Simulation summary

r2SCAN meta-GGA gives ThRu3Si2 (space group P6/mmm) a wavelength (dip in reflectance) of 470 nm and a reflectance (dip in reflectance) of 45 %.
r2SCAN meta-GGA predicts that Ir2HfAl (space group P4/mmm) has a wavelength (dip in reflectance) of 630 nm and a reflectance (dip in reflectance) of 41 %.